Pd7 Ti1 (space group I4/mmm), (100) facet, slab thickness = 9.7 Å by optB88-vdW (remark: doubtful: it includes the strain energy of another functional's geometry) -> γ_surf 1.92 J/m^2